DFT results

clean wurtzite ZnO(10-10) surface, ligand transfer O* + CF4 → O-CF3* + F*, which hands F to a top Zn atom (originally bonded to 3 O), in-plane supercell area: 1.34 nm2
functional: r2SCAN+rVV10
zero-point energy correction to the activation barrier, relative to the adsorbed state: -0.05 eV
zero-point correction to the apparent activation barrier, measured from the separated reactants: -0.03 eV
zero-point correction to the adsorption energy before reaction: 0.02 eV
reaction ZPE change, ΔZPE_rxn (product minus separated reactants): 0.00 eV